tetragonal AgGaSnO<sub>4</sub> [No. 82] by SevenNet-0 (machine-learned potential) → lowest zone-center optical phonon frequency (negative if imaginary) 55.85 1/cm
hexagonal Na<sub>2</sub>Be<sub>2</sub>PAs [No. 187] by DFT-PBEsol → elastic stiffness c13 11.20 GPa, elastic stiffness c33 58.28 GPa, elastic stiffness c44 20.53 GPa, ν<sub>VRH</sub> 0.199, v<sub>L</sub> (polycrystal) 6.136 km/s, v<sub>t</sub> (polycrystal) 3.763 km/s